DFT results

* CFe₇InN (F4̄3m): PBEsol+SOC (remark: doubtful: it includes the strain energy of another functional's geometry) energy of mixing from Fe7InN2 and Fe7InC2 in the Fm-3m structure 7.070 meV/atom